Calculated properties

crystal, case, method, ¹⁴N nuclear quadrupole coupling constant [MHz], local spin population from Voronoi analysis [electrons]
aluminum nitride, "Ag_{Al}, charge +1, spin 3/2, about C3v symmetry, nucleus: N with 4 Al at 1.88 to 1.89 Å, 4.78 Å from the atom with the most spin, mean of 3 alike", r2SCAN on HSE06 geometries, -0.06, 0.029